Calculated properties

When rutile-structured TiO<sub>2</sub> with Y-for-Ti and Cl-for-O substitutions (1 and 1, respectively, per 16-f.u. supercell) (lowest-energy config. found, stress = 0, SG Cm, ideal rutile axes, a ≤ b) is calculated with DFT-PBEsol (remark: not checked against measurements; the rutile cell can't hold a distortion that may lower it), the lattice constant a is 4.686 Å, the lattice constant b is 4.686 Å, the lattice constant c is 2.991 Å, the volume per formula unit is 32.79 Å³ and the largest deviation of a cell angle from 90° is 3.1 degrees.

When Ru in an interstitial position (Ru<sub>i</sub>) in 4H-SiC [P6<sub>3</sub>mc] (overall spin moment 0 μB when the defect charge is +2, 1 μB when it is +1) is calculated with DFT-HSE06 (remark: such values missed their lab check), the relaxation energy (charge +2, from the geometry of charge +1) is 0.42 eV, the Huang Rhys factor (charge +2, from the geometry of charge +1) is 6.8, the effective phonon energy (charge +2, along the +2/+1 configuration coordinate) is 54 meV, the relaxation energy (charge +1, from the geometry of charge +2) is 0.28 eV, the Huang Rhys factor (charge +1, from the geometry of charge +2) is 5.2 and the effective phonon energy (charge +1, along the +2/+1 configuration coordinate) is 44 meV.

When a recoiling Si atom in SiO2 (α-quartz structure, bonded to 4 O, 180-atom cell at 0 K, kicked along [-0.06 -0.94 1 0.29], 48° from pointing at a bonded neighbour, on a line that passes 1.2 Å from the O atom 1.1 Å ahead, one trajectory after a recoil of 35.7 eV) is calculated with DFT-r2SCAN (remark: not checked against measurements), the potential energy over the perfect crystal's (at the trajectory's highest frame) is 29.33 eV.

When Y-doped tetragonal (P42/nmc) ZrO<sub>2</sub> with Y on 12.5% of cation sites and compensating vacancies on 3.12% of O sites (in-plane cell vectors of the polar phase's (001) plane scaled by -2% biaxial strain, own orientation of lowest energy, one special quasi-random Zr<sub>28</sub>Y<sub>4</sub>O<sub>62</sub> cell) is calculated with DFT-r2SCAN (remark: the same calculation in r2SCAN+rVV10 missed its lab check), the mean static permittivity (at fixed strain) is 35.5, the static permittivity normal to the film (at fixed strain, with its fourfold axis along the film's normal) is 24.6, the lowest principal static permittivity (at fixed strain) is 24.5, the middle principal static permittivity (at fixed strain) is 37.0 and the highest principal static permittivity (at fixed strain) is 45.0.

When Pd in an interstitial position (Pd<sub>i</sub>) in zinc-blende CdS [F-43m] is calculated with DFT-HSE06, the distance from the Pd atom to its nearest neighbour, S (charge +2) is 2.34 Å and the distance from the Pd atom to its nearest neighbour, S (charge +1) is 2.37 Å.

We ran RPBE at r2SCAN's lattice on an Al substitutional on La neighboring a Si substitutional on La (Al<sub>La</sub>–Si<sub>La</sub>) in A-type La<sub>2</sub>O<sub>3</sub> (charge -1, C1 symmetry, local vibrational mode: the 3rd highest of 7, mainly a stretch of O-Si) (remark: its lab check passed, but had no case like this; the structure may be metastable in r2SCAN) and found that its harmonic wavenumber is 656 cm-1.

We ran HSE06 on r2SCAN geometries on an O atom (bonded to 1 In and 3 Zn; 2.75 Å from the defect) at interstitial H (charge -1; as H on metal; nearest metals Zn at 1.7 Å, In at 1.9 Å, In at 2.8 Å, Zn at 2.8 Å and Zn at 2.9 Å) in non-crystalline In-Zn oxide of metal composition In:Zn = 1:5 (remark: such values missed their lab check; a learned potential made the glass; usually not the lowest form at this charge) and found that its quadrupole coupling C_Q of ¹⁷O is -3.18 MHz.

When the reaction H2O2* → OOH* + H* on Rh(111) precovered with 3.0 PF3 per nm² (1.01 nm² cell) is calculated with harmonic transition-state theory on RPBE//rev-vdW-DF2 (remark: only an estimate, as no saddle converged; further bonds break past the saddle), the log10 of the forward rate constant in s⁻¹ (200 °C) is 6.0, the log10 of the forward rate constant in s⁻¹ (300 °C) is 7.0 and the log10 of the forward rate constant in s⁻¹ (400 °C) is 7.7.

We ran r2SCAN on HSE06 geometries on Ir on Ge's site in rutile GeO2 [P42/mnm] (charge +1, spin 1, about D2h symmetry, nucleus: O with 3 Ge at 1.88 to 1.92 Å, 3.46 Å from the atom with the most spin, mean of 4 alike) (remark: in a test radical the isotropic part was over 25% off the all-electron value) and found that its isotropic ¹⁷O hyperfine coupling a is -2.21 MHz and its axial ¹⁷O hyperfine coupling b (A∥ = a + 2b) is -0.48 MHz.

We ran r2SCAN ΔSCF on r2SCAN+rVV10 geometries on an F atom (bonded to C; F-C 1.34 Å; one of 3 alike) of intact adsorbed hexafluoroacetylacetone (enol) on bare Ru(0001) slab (areal coverage of 0.99 per square nanometer) (remark: not checked against measurements) and found that its core-level F 1s binding-energy shift (relative to F bonded to C in gaseous Hhfac, a mean over 3 such atoms, after adding the adsorbate-free surface's work function) is -1.88 eV, its initial-state part of the F 1s shift (relative to F bonded to C in gaseous Hhfac, a mean over 3 such atoms, after adding the adsorbate-free surface's work function) is 0.35 eV and its final-state (screening) part of the F 1s shift (relative to F bonded to C in gaseous Hhfac, a mean over 3 such atoms, after adding the adsorbate-free surface's work function) is -2.23 eV.

We ran LAK ΔSCF on r2SCAN geometries on an O atom (neighbours Ga at 1.84 Å (which has 4 O), Zn at 2.04 Å (5 O), In at 2.15 Å (5 O), In at 2.50 Å (5 O); 2.38 Å from the defect) at an O vacancy with one H 4.3 Å away (charge +1; as H on metal; the missing O was bonded to 3 Ga and 1 Zn; the metals nearest to the vacant site are Ga at 2.1 Å, Zn at 2.2 Å, Ga at 2.4 Å, Ga at 2.5 Å and Ga at 3.1 Å) in amorphous InGaZnO<sub>4</sub> with a low mass density of 5.53 g cm⁻³ (remark: not checked against measurements; a learned potential made the glass; the structure isn't a minimum in HSE06; without the cell's charged background, about 0.2 eV higher per unit of positive charge) and found that its core-level O 1s binding-energy shift (relative to its element's mean in the defect-free film) is 0.38 eV.

When one impact of a neutral 15 eV Ar atom on clean TiN(100) (incident along the normal, aimed at a point 0.1 Å from the highest Ti atom, on a line that passes 0.10 Å from Ti 0.2 Å below the top and 0.10 Å from N 2.2 Å below the top, slab at 0 K, at the moment of the greatest force on the projectile) is calculated with r2SCAN+rVV10 on r2SCAN geometries (remark: not checked against measurements; one trajectory, not a mean), the potential energy (relative to the slab at rest and the projectile far away) is 9.66 eV.

We ran LAK with a full core hole on r2SCAN geometries on an O atom (neighbours Zn at 2.05 Å (which has 4 O), In at 2.15 Å (5 O), In at 2.16 Å (6 O), In at 2.41 Å (6 O); 2.56 Å from the defect) at an O vacancy (charge +2; the missing O was bonded to 3 In and 2 Zn; nearest metals In at 2.3 Å, Zn at 2.5 Å, In at 2.5 Å, Zn at 2.5 Å and In at 2.6 Å) in In-Ga-Zn oxide (amorphous, 4:1:1 metal atomic ratio) (remark: such values missed their lab check; a learned potential made the glass; includes a lasting rearrangement of the glass) and found that its shift of the onset of the O K-edge absorption (relative to the same atom without the defect) is -0.52 eV and its shift of the centroid of the O K-edge absorption (relative to the same atom without the defect) is -0.02 eV.

We ran DFT-r2SCAN on Ag migration by the interstitial mechanism in CaF2 [Fm-3m] (path: the lowest for long-range travel, charge 0) (remark: the supercell may bias an open shell's anisotropy; not checked against measurements) and found that its migration barrier at a hydrostatic volume change of -1.5% is 0.958 eV, its migration barrier at a hydrostatic volume change of +1.5% is 0.960 eV, its migration barrier at -2% biaxial strain in the (001) plane in the most favourable orientation is 0.907 eV, its migration barrier at -1% strain under uniaxial stress along [110] in the most favourable orientation is 0.921 eV and its migration barrier at +1% strain under uniaxial stress along [110] in the most favourable orientation is 0.921 eV.

When N at the Σ3(111)[1-10] symmetric tilt CTB of fcc Ir (at interstitial sites, 1.3 atoms nm⁻² of solute) is calculated with DFT-r2SCAN, the shortest N-Ir distance is 1.91 Å, the Bader charge of the N solute is -0.93 e and the expansion normal to the boundary, relative to the clean one is 0.08 Å.

When a Cd substitutional (Cd<sub>Si</sub>) in diamond cubic Si (overall spin moment 2 μB when the defect charge is 0, 1 μB when it is -1) is calculated with HISS (remark: the spin is unsure), the mass-weighted displacement ΔQ between the charge states (0/-1) is 1.70 amu^½ Å and the largest displacement of an atom between the charge states (0/-1) is 0.10 Å.